{"formula": "Pt4 S3 Se3 Te2", "sg": "Pm", "xc": "LDA", "electronic DOS in a window of about ±0.4 eV centered on the Fermi energy [states/eV per atom]": 0.253}